Task: estimate the r²SCAN result for a C_O-H_i pair in monoclinic HfO2 (charge -1, at a 4-fold site of O, C1 symmetry, local vibrational mode: the highest of 2, mainly a stretch of C-H).
Answer: deuterium isotopic shift Δν in the harmonic approximation (D substituted for the defect H) -772.1 cm⁻¹, ν(H)/ν(D) (harmonic, H → D at the defect) 1.359 and harmonic isotope shift ν(¹³C) − ν(¹²C) for substitution of the defect C atom -8.8 cm⁻¹

Q: What does r²SCAN give for a Ge_Si-H_i pair in Si (charge +1, nearly C3v symmetry, local vibrational mode: the only one, an asymmetric Si-H-Ge stretch) (remark: the structure may be metastable in r2SCAN; rough, as the stretch pulls hard on its neighbours)?
A: The deuterium isotopic shift Δν in the harmonic approximation (D substituted for the defect H) is -611.0 cm⁻¹ and the ν(H)/ν(D) (harmonic, H → D at the defect) is 1.406.

Task: estimate the r²SCAN result for a C_O-H_i pair in alpha-quartz SiO2 (charge 0, C1 symmetry, local vibrational mode: the highest of 2, mainly a stretch of C-H).
Answer: deuterium isotopic shift Δν in the harmonic approximation (D substituted for the defect H) -847.9 cm⁻¹, ν(H)/ν(D) (harmonic, H → D at the defect) 1.363 and harmonic isotope shift ν(¹³C) − ν(¹²C) for substitution of the defect C atom -9.0 cm⁻¹

Task: estimate the r²SCAN result for C on Si's site in 4H-SiC in P63mc (4H polytype, charge 0, C3v symmetry, local vibrational mode: the 3rd highest of 3, mainly a stretch of C-C, in a phonon gap) (remark: its lab check passed, but had no case like this).
Answer: harmonic isotope shift ν(¹³C) − ν(¹²C) for substitution of the defect C atom -2.8 cm⁻¹ and Δω_harm (¹²C→¹³C, one C at 1.69 Å from defect C) -13.8 cm⁻¹